First-principles data

Formula & Space group & Case & Theory & Remark & Result & measured \\
\hline
PbSn$_{2}$Se$_{3}$ & P-3m1, no. 164 & - & vdW-DF2 & - & E$_{f}$ -0.61 eV per atom & - \\
BiInF$_{6}$ & R-3, no. 148 & - & sX-LDA & doubtful: it relaxed to a cell whose proportions differ from the given one's by over 8% & m$_{e}$* 0.59 mₑ & - \\
UPS & I4/mmm, no. 139 & - & DFT-PBEsol & - & density 9.410 g/cm^3; nearest-neighbor distance averaged over all atoms 2.704 Å; lattice constant a 3.735 Å; c lattice constant 15.23 Å; P-site bond length averaged over the 8 nearest neighbours 2.713 Å & - \\
NiPt3Si8 & Pm-3m & - & HSE03 & - & near-Fermi-level density of states (DOS, window half-width ≈ 0.4 eV) 0.254 states/eV per atom & - \\
Pb$_{7}$SiC$_{4}$ & P3m1, no. 156 & at 8 GPa & rVV10 & - & calculated band gap 0.00 eV & - \\
In2Au4SbAs & I4/mmm & - & PET-OMat-S (machine-learned potential) & - & mean atomic volume 22.9 Å³ per atom & - \\
Nb4Ta3Mo2 & P-3m1 & at 6 GPa & DFT-HSE06 & doubtful & near-Fermi-level density of states (DOS, window half-width ≈ 0.2 eV) 0.812 states/eV per atom & - \\
LaBiAl$_{2}$O$_{6}$ & P-3m1, no. 164 & - & DD-r2SCANH & - & strong-absorption onset (α = 10 μm⁻¹) 5.736 eV; reflectance at 589 nm 12.17 %; n(589 nm) 2.071; k at 589 nm 0.000; n(193 nm) 2.731; k at 193 nm 0.698 & - \\
In$_{5}$GaNAs$_{5}$ & Cm, no. 8 & at 2 GPa & DFT (LDA) & - & mean atomic volume 23.8 Å³ per atom & - \\
Pb$_{5}$S$_{2}$SeTe$_{2}$ & I4mm, no. 107 & (110) biaxial strain, ε = +1% & DFT-PBEsol & - & mean atomic volume 30.3 Å³ per atom & - \\
indium monosulfide (InS) & P-3m1, no. 164 & - & HSE06+D3 & - & calculated minimum direct energy gap 1.677 eV; Voigt–Reuss–Hill shear modulus 13.76 GPa; Young's modulus (Voigt–Reuss–Hill average) 34.68 GPa; C$_{11}$ 83.76 GPa; C$_{12}$ 27.02 GPa; C$_{13}$ 8.37 GPa & InS (β, orthorhombic): smallest direct gap = 2.58 eV \\
Cu$_{2}$GaScO$_{4}$ & P-3m1, no. 164 & - & SevenNet-l3i5 (machine-learned potential) & - & mean atomic volume 12.2 Å³ per atom & - \\
Cr$_{6}$GaP & Pm-3, no. 200 & - & DFT-HSE06 & - & near-Fermi-level density of states (DOS, window half-width ≈ 0.2 eV) 0.473 states/eV per atom; Voigt–Reuss–Hill shear modulus 157.5 GPa; Young's modulus (Voigt–Reuss–Hill average) 397.2 GPa; C$_{11}$ 523.0 GPa; C$_{12}$ 154.3 GPa; C$_{44}$ 141.7 GPa & - \\
Mo$_{5}$Ir & Amm2, no. 38 & - & DFT-r2SCAN & doubtful: it includes the strain energy of another functional's geometry & E$_{f}$ 0.21 eV per atom & - \\
CdSiBr$_{6}$ & R-3, no. 148 & - & DFT-PBEsol & without LO-TO splitting & highest-frequency Γ mode without LO–TO splitting 307 cm-1 & - \\
BaSrMg$_{2}$Si$_{2}$ & P4mm, no. 99 & - & DFT-PBEsol & - & near-Fermi-level density of states (DOS, window half-width ≈ 0.2 eV) 0.100 states/eV per atom & - \\